Crystal  Case  Functional  Remark  Result
AlN(0001) with a 75:25 NH₂/NH₃ termination of the top Al atoms  recoil ejection of Al(NH3) from the surface, single 23.66 eV recoil event, entire Al(NH₃) fragment knocked perpendicularly away from the surface, initially held by 3 Al–N bonds with its Al atom 2.54 Å lower than the highest atom, lateral cell area 1.00 nm², 0 K  r2SCAN molecular dynamics  -  ΔPE at 5.31 fs 1.59 eV; ΔPE at 10.67 fs 4.58 eV; ΔPE at 15.98 fs 7.23 eV; ΔPE at 22.75 fs 9.93 eV; ΔPE at 30.12 fs 11.52 eV; ΔPE at 37.37 fs 11.74 eV
LiNbO3-type lithium metatantalate  iron at an interstitial site (Feᵢ), optimal growth conditions for doping, Fe at 0 eV on a chemical-potential scale where the pure element is 0  r2SCAN with HSE06 band edges  a lower state may be missing; the guest may have taken a host atom's site; not checked against measurements  formation energy (charge +3, Fermi level at VBM) -9.02 eV; formation energy (charge +2, Fermi level at VBM) -5.73 eV; formation energy (charge +1, Fermi level at VBM) -1.24 eV; formation energy with the Fermi level at midgap -0.86 eV
atomic H adsorbed on Ir(111) precovered with 5.8 N per nm²  1.03 nm² cell  optB88-vdW//rev-vdW-DF2  the same calculation in rev-vdW-DF2 missed its lab check on clean surfaces  reaction energy of formation from gaseous H₂ -0.41 eV; coverage-induced change in adsorption energy from the clean surface (positive if weaker) 0.06 eV
six-coordinated surface site of ScF₃(100)  reaction Sc(OCH3)3* → Sc vacancy + Sc(OCH3)3(g) at a top Sc atom (originally bonded to 6 F), surface area of 1.62 nm² per cell  RPBE//r2SCAN+rVV10  not checked against measurements; includes a rearrangement of the surface; the vacancy's form may be peculiar to r2SCAN+rVV10  energy to desorb the etch product 3.61 eV
reaction Ti(CH3CH(CH3)O)4* → Ti(CH3CH(CH3)O)3* + CH3CH(CH3)O* on Si-terminated C54-TiSi2(111) precovered with 7.7 CH3 per nm²  in-plane cell area 1.82 nm²  harmonic transition-state theory on RPBE//rev-vdW-DF2  the surface itself rearranges; the layer rearranges into a higher form than its reference, and a lower one may exist; a lower path, on which other bonds change too, may exist; may be too fast, as any rise to the separated fragments isn't counted  log10 of the probability of reaction per impinging gas molecule at 300 °C, provided the layer does not block it -59.4
gas-phase proton-transfer reaction AlF₃ + CH₃CH₂OH → Al(CH₃CH₂O)F₂ + HF  -  collision-limit rate theory on PBE0-D3(BJ)//ωB97X-D3(BJ)  the same calculation in ωB97M-V missed its lab check on rates; no saddle was found, and the real rate may be far lower; the pair may be trapped as a complex  log10 of an upper limit on the rate constant (cm³ molecule⁻¹ s⁻¹) at 100 °C in the high-pressure limit -14.9; log10 of an upper limit on the rate constant (cm³ molecule⁻¹ s⁻¹) at 200 °C in the high-pressure limit -13.8; log10 of an upper limit on the rate constant (cm³ molecule⁻¹ s⁻¹) at 300 °C in the high-pressure limit -13.0; log10 of an upper limit on the rate constant (cm³ molecule⁻¹ s⁻¹) at 400 °C in the high-pressure limit -12.5
HfO₂(1̄11) (monoclinic, hydroxylated, 2.3 terminal OH + 2.3 bridging OH + 2.3 H₂O per nm²)  surface Hf atom (bonded to 6 O, and to Cl of the adsorbate; 1.9 Å below the adsorbate-free surface's top heavy atom; one of 2 alike) beside reacted SiCl4 (split into Cl3Si (on Hf and O) and Cl (with no bond to the surface)), at a coverage of 0.76/nm²  r2SCAN ΔSCF on r2SCAN+rVV10 geometries  its lab check passed, but had no case like this; its calibration, in a metal, may not carry over; other products may be lower; less sure for a transition metal in a compound  Hf 4f7/2 binding energy (referenced to the vacuum level of the adsorbate-free surface, calibrated to one measured line) 21.11 eV
Si(100)-(2×1), with one Br on each dimer atom  one impact of a neutral 25 eV Cl atom, incident along the normal, aimed at a point 0.1 Å from the highest Si atom, on a line that passes 0.77 Å from Br 2.1 Å above the top and 0.10 Å from Si at the top, slab at 0 K, at the moment of the greatest force on the projectile  r2SCAN+rVV10 on r2SCAN geometries  not checked against measurements; one trajectory, not a mean  potential energy V (zero for the slab at rest with the projectile far away) 12.61 eV
orthorhombic antimony(III) selenide  silicon dopant on a selenium site (Si(Se)), Wyckoff 4c, CN = 3 (Sb), d_avg = 2.87 Å, μi = μi(elemental phase)  hybrid DFT (HSE06)  not checked against measurements  formation energy with the Fermi level at midgap 1.80 eV; favoured charge state with the Fermi energy at the middle of the band gap 2 e; formation energy (charge +4, Fermi level at VBM) -0.83 eV; formation energy (charge +2, Fermi level at VBM) 0.36 eV; formation energy (charge 0, Fermi level at VBM) 1.89 eV; formation energy (charge -2, Fermi level at VBM) 3.96 eV
AlP (F-43m) with Be on 3.12% of the Al sites (7.6×10²⁰ cm⁻³)  periodic array of neutral dopants, at the undoped r2SCAN lattice, no spin-orbit coupling  DFT (r2SCAN)  not checked against measurements  ratio of doped to pristine band group velocity at the Fermi level, with supercell folding corrected for 0.99; spectral weight of the unfolded band at the Fermi surface 96 %; site-projected band weight on Be (Fermi surface) 1.3 %; band weight on replaced host atom (undoped, at FS) 0.5 %
tetragonal (P42/nmc) HfO2 with Mg on 3.12% of the cation sites, compensating vacancies on 1.56% of the O sites and uncompensated vacancies on 3.12% of the O sites  stress-free, one quasi-random Hf31MgO61 cell  DFT (LDA)  not checked against measurements; the tetragonal cell is distorted, and is tetragonal only on average; the atoms moved further after the cell was relaxed, which leaves some stress  pseudocubic lattice parameter, shortest axis 5.003 Å; bpc (apc ≤ bpc ≤ cpc) 5.004 Å; longest pseudocubic axis 5.090 Å
bare Ta(110)  surface Ta atom (bonded to H and 10 Ta; level with the adsorbate-free surface's top heavy atom) beside reacted Ru(EtCp)2 (split into C14H17Ru (on Ta) and H (on Ta)), coverage 0.81 per nm²  r2SCAN on r2SCAN+rVV10 geometries  other products may be lower  atoms-in-molecules (AIM) charge on Ta in the ground state 0.05 e; Bader charge of Ta with the core hole (hole charge included) -0.65 e
Ge (Fd-3m) with Cd on 3.12% of the Ge sites (1.4×10²¹ cm⁻³)  periodic array of neutral dopants, at the undoped r2SCAN lattice, no spin-orbit coupling, conduction band edge taken at L  HSE06 on r2SCAN geometries  not checked against measurements  energy of the lowest split conduction-band-edge level in the doped crystal relative to the undoped edge 0.062 eV; Bloch spectral weight of the lowest-lying level of the split CB edge 71 %; energy shift on doping of the second-lowest component of the split conduction band minimum 0.454 eV; spectral weight of the second-lowest CBM-derived level 15 %
an extra Y atom in amorphous Si2N2O  Fermi level at mid-gap  HSE06 on r2SCAN geometries  not checked against measurements; a learned potential made the glass; the guest binds to a flaw of the glass in some cells  most stable charge state 1 e
α-cristobalite SiO₂(101) surface with 4.9 single silanol groups per nm²  C atom (bonded to H and 3 C; one of 3 alike) of intact adsorbed La(iPrCp)3, at a coverage of 0.61/nm²  r2SCAN on r2SCAN+rVV10 geometries  -  atoms-in-molecules (AIM) charge on C in the ground state 0.12 e; initial-state C 1s CLS range over like atoms (max − min) 0.15 eV
outward diffusion of O at the Pd(111) surface  the most weakly bound atom of an adsorbed layer of 15.1 O atoms/nm² (9 per cell), with the others left on the surface, from its most stable site up to 2.15 Å deep to that on the surface  BEEF-vdW on rescaled rev-vdW-DF2 geometries  not checked against measurements; a host atom moved far off its site; metastable, as a structure with a displaced host atom lies over 1 eV lower; the highest saddle may be that of a move along the surface; the saddle leads to a state with a displaced host atom; not the effective barrier, as the route passes a lower minimum that would trap the atom  saddle-point energy relative to the initial site, ZPE not included 1.56 eV